Compound	Symmetry	System	Theory	Remark	Result
VPd3Ni2Ge3	Amm2	-	PBEsol	-	volume per atom 13.8 Å³/atom
brucite MgH2O2	P-3m1	-	PBE+D3(BJ)	doubtful	directional harmonic mean hole mass ⟨1/m_h*⟩⁻¹ 1.297 mₑ
Ru3Co	C2/m	(001) slab, slab thickness = 13.7 Å	r2SCAN	-	net magnetization 0.49 Bohr magnetons per atom
BaPtSi	-	(001)-oriented film, thickness ≈ 10 Å, indices referred to the ordered cell, Ag substituted for the outermost Pt	PBE	-	workfunction 2.95 eV